compound & symmetry & system & method & remark & result \\
\hline
Ru$_{9}$Rh & #187 & - & DFT (PBEsol) & - & N(E) within ~0.2 eV of E$_{F}$ 0.830 states/eV per atom \\
NbWO$_{4}$ & #65 & - & DFT-LDA & - & N(E) within ~0.2 eV of E$_{F}$ 0.493 states/eV per atom \\
lutetium tritelluride & - & 2D sheet, in the unit cell of YTe$_{3}$ & DFT (PBE) & - & N(E) within ~0.2 eV of E$_{F}$ 0.259 states/eV per atom \\
Zn$_{2}$AgAl & #216 & in the unit cell of Li$_{2}$AgAl & DFT (PBE) & - & N(E) within ~0.2 eV of E$_{F}$ 0.376 states/eV per atom; average Fermi velocity 12.12 10⁵ m/s; orientationally averaged unscreened plasma frequency 9.548 eV; direction-averaged resistivity scaling figure of merit (ρ$_{0λ}$) 6.624 10⁻¹⁶ Ω m² \\
ZrMoS4 & P-6m2 & +3% biaxial strain in the (0001) plane & r²SCAN+rVV10 & doubtful & N(E) within ~0.2 eV of E$_{F}$ 0.174 states/eV per atom \\
dicalcium cuprate & #71 & - & PBEsol+D3 & - & N(E) within ~0.2 eV of E$_{F}$ 0.119 states/eV per atom \\
SrBaRu$_{2}$O$_{6}$ & #123 & (001) plane strained biaxially by -1.5% & SCAN & - & N(E) within ~0.2 eV of E$_{F}$ 0.926 states/eV per atom; largest local magnetic moment (spin contribution) 0.000 μB \\
zirconium diselenide & #225 & - & DFT (PBE) & doubtful & N(E) within ~0.2 eV of E$_{F}$ 0.471 states/eV per atom \\
TaNbHfN$_{3}$ & #38 & - & SCAN & - & N(E) within ~0.2 eV of E$_{F}$ 0.409 states/eV per atom \\
Fe2Co2Pt & I4mm & on the lattice of Fe2Co2Ni & rSCAN & - & N(E) within ~0.2 eV of E$_{F}$ 0.713 states/eV per atom; spin polarisation near the Fermi level -54.44 %; largest local magnetic moment (spin contribution) 2.572 μB \\
HfZrCN & #123 & - & WC & - & N(E) within ~0.2 eV of E$_{F}$ 0.228 states/eV per atom; average Fermi velocity 8.716 10⁵ m/s \\
Co$_{2}$SSb$_{2}$O & #6 & (010) plane strained biaxially by -1.5% & DFT (PBE) & doubtful & N(E) within ~0.2 eV of E$_{F}$ 0.215 states/eV per atom \\
trichromium silicide & #225 & (110) plane strained biaxially by +2% & DFT (PBEsol) & doubtful & N(E) within ~0.2 eV of E$_{F}$ 0.842 states/eV per atom; average Fermi velocity 2.672 10⁵ m/s; spin polarisation near the Fermi level -7.14 %; largest local magnetic moment (spin contribution) 0.858 μB; energy relative to the unstrained structure 9.785 meV/atom; mean biaxial stress (tension positive) 7.239 GPa \\
divanadium hydride & #21 & - & LAK & - & N(E) within ~0.2 eV of E$_{F}$ 0.627 states/eV per atom; average Fermi velocity 3.535 10⁵ m/s \\
HgSbSe$_{2}$ & #156 & - & PBE+rVV10L & - & N(E) within ~0.2 eV of E$_{F}$ 0.632 states/eV per atom; average Fermi velocity 2.577 10⁵ m/s \\
gamma′-Fe$_{4}$C & - & +0.8% uniaxial strain parallel to [110] & DFT (PBE) & - & N(E) within ~0.2 eV of E$_{F}$ 1.023 states/eV per atom; spin polarisation near the Fermi level -71.13 %; largest local magnetic moment (spin contribution) 2.801 μB; energy relative to the unstrained structure 0.201 meV/atom; uniaxial normal stress (compression negative) 0.899 GPa \\